First-principles data

| formula | case | functional | remark | Hf 4f7/2 core-level shift with respect to the substrate line [eV] |
|---|---|---|---|---|
| clean (-111) face of HfO2 in the monoclinic phase | surface Hf atom (bonded to 6 O, and to N of the adsorbate; 0.8 Å below the adsorbate-free surface's top heavy atom; one of 2 alike) beside intact adsorbed Zr(NMe2)4, coverage 0.76 per nm² | HSE06 ΔSCF on r²SCAN+rVV10 geometries | its lab check passed, but had no case like this; less sure for a transition metal in a compound | -0.21 |